Compound  Symmetry  Case  Functional  Remark  Surface formation energy [J m⁻²]
(110) Y$_{5}$ScAl$_{4}$ surface  P4/mmm  5.0 Å film  DFT-PBEsol  -  1.17
(10$\bar{1}$0) HfZr$_{2}$Ru$_{3}$ surface  P$\bar{3}$m1  11.8 Å film  DFT-HSE06  doubtful: it includes the strain energy of another functional's geometry  2.64
(11$\bar{2}$0) TaNb$_{3}$C$_{2}$N$_{2}$ surface  P$\bar{6}$m2  6.0 Å film  DFT-PBEsol  -  3.26
(110) ZrIrPdAl surface  F$\bar{4}$3m  4.5 Å film  DFT (LDA)  doubtful: it includes the strain energy of another functional's geometry  1.74
CsSnS3  P-1  (110) surface, 7.2 Å film  DFT-PBEsol  -  0.18
(0001) NiCu$_{2}$ surface  P$\bar{3}$m1  6.1 Å film  r2SCAN+rVV10  -  1.96
(010) MgTl$_{2}$Cl$_{4}$ surface  C2/m  9.5 Å film  DFT-PBEsol  -  0.22
SrCuAs  P-6m2  (11-20) surface, 6.2 Å film  PET-OMat-S (machine-learned potential)  -  0.84
(11$\bar{2}$0) MgPbSnSe$_{3}$ surface  P3m1  4.1 Å film  HSEsol  doubtful: it includes the strain energy of another functional's geometry  0.21
CuAl5  P4/mmm  (101) surface, 8.2 Å film  EAM (force field)  -  1.19
(100) Tl$_{6}$SePo$_{2}$ surface  C2/m  8.9 Å film  DFT-PBEsol  -  0.18
(100) Mg$_{4}$NiO$_{5}$ surface  C2/m  12.8 Å film  DFT-PBEsol  -  3.13
(100) ScB$_{4}$ surface  P4/mbm  6.9 Å film  SevenNet-0 (machine-learned potential)  -  2.01
(110) HfNbMnCo surface  F$\bar{4}$3m  4.3 Å film  DFT-r2SCAN  -  2.07
Co2AgAl  P3m1  (11-20) surface, 4.0 Å film  DFT-PBEsol  -  1.78
(100) InAl$_{2}$As$_{3}$ surface  Pmn2$_{1}$  4.1 Å film  r2SCAN+D3(BJ)-ATM  -  0.70
(001) Pd$_{7}$InSb$_{2}$As$_{2}$ surface  C2/m  15.1 Å film  SCAN+rVV10  doubtful: it includes the strain energy of another functional's geometry  1.41
(110) CaPb surface  P4/mmm  12.6 Å film  PET-OMat-S (machine-learned potential)  -  0.46
MgPdAu6  Fmmm  (110) surface, 9.3 Å film  EAM (force field)  -  0.87
(100) HfTiNb$_{2}$Ge$_{2}$ surface  I4mm  5.7 Å film  DFT-PBEsol  -  2.39
(001) CrPdAs surface  Pnma  3.8 Å film  PBEsol+SOC  -  1.36
(010) Ba$_{2}$Cu$_{2}$HfS$_{5}$ surface  C2/m  3.9 Å film  HISS  doubtful: it includes the strain energy of another functional's geometry  0.45
CsRbIn2O2  Cm  (010) surface, 7.1 Å film  optB86b-vdW  doubtful: it includes the strain energy of another functional's geometry  0.32
(100) TaPd$_{8}$ surface  I4/mmm  8.2 Å film  DFT-PBEsol  -  2.15
gallium(II) oxide (GaO)  Imm2  (110)-oriented surface, 5.8 Å film  r2SCAN+rVV10  doubtful: it includes the strain energy of another functional's geometry  2.21
(11$\bar{2}$0) YScO$_{2}$ surface  R$\bar{3}$m  10.6 Å film  HSE12s  doubtful: it includes the strain energy of another functional's geometry  1.15
(001) Sc$_{5}$S$_{2}$ surface  C2/c  15.5 Å film  DFT-r2SCAN  -  1.31
(001) CaIn$_{2}$Ir$_{4}$Sn$_{4}$ surface  I$\bar{4}$2m  9.6 Å film  SevenNet-l3i5 (machine-learned potential)  -  0.64
(100) TaVO$_{5}$ surface  P4/n  10.2 Å film  WC  doubtful: it includes the strain energy of another functional's geometry  0.81
(100) AuAg$_{2}$In surface  I4/mmm  8.2 Å film  TM  doubtful: it includes the strain energy of another functional's geometry  1.27
Nb2O3  R-3  (10-11) surface, 12.5 Å film  PET-OMat-S (machine-learned potential)  -  0.91
(110) Zr$_{5}$TaZn$_{4}$ surface  P4/mmm  9.4 Å film  BEEF-vdW  doubtful: it includes the strain energy of another functional's geometry  1.74